Computed values

Task: estimate the HSE06 result for SiO2/4H-SiC(0001) junction with an interfacial Cl interstitial (1.74 × 10¹⁴ atoms per square centimeter) (remark: a nearly equal site gives another shift; energies inside the oxide are probably several eV too high; an idealized interface; this method failed its lab check).
Answer: site energy of the impurity at an interstitial position inside 4H-SiC, measured from the main interface site 5.58 eV, relative energy of the interface interstitial (main interface site as zero) 0.00 eV and interstitial energy in the SiO2 interior with respect to the main interface site -2.24 eV

Task: estimate the HSE06 result for Mo(110) contact on 4H-SiC(0001) with Si replaced by Al at the interface (1.22 × 10¹⁴ atoms per square centimeter) (remark: a lone dopant may differ; an idealized interface; the same calculation in r2SCAN failed its lab check on Si and Ge).
Answer: substitutional site energy on the Si site in the interior of 4H-SiC, relative to the main interface site 1.18 eV and ΔE for Si-site substitution in atomic layer 3 of 4H-SiC, relative to the main interface site 0.00 eV

Task: estimate the HSE06 result for Mg in place of In at the interface of Au(001) on InP(001) (1.43×10¹⁴ per cm²) (remark: a lone dopant may differ; an idealized interface; the same calculation in r2SCAN failed its lab check on Si and Ge).
Answer: ΔE vs. main interface site (In site, 3rd atomic layer of InP) 0.26 eV and energy of the In-site substitutional defect in the first atomic layer on the InP side, relative to the primary interface site 0.00 eV

Task: estimate the HSE06 result for substitutional N at the SiO2/Si(001) interface, Si site, graded interface model (1.69 × 10¹⁴ atoms per square centimeter) (remark: another sort of site lies lower; a nearly equal site gives another shift; energies inside the insulator are largely the cost of charging the slab; an idealized interface; this method failed its lab check).
Answer: energy with respect to the main interfacial site when replacing Si in the silicon interior 1.17 eV, energy at the substitutional site in the second Si atomic layer relative to the main interface site 0.00 eV and energy difference between the O-substitutional interface site and the main interface site (former minus latter) -0.62 eV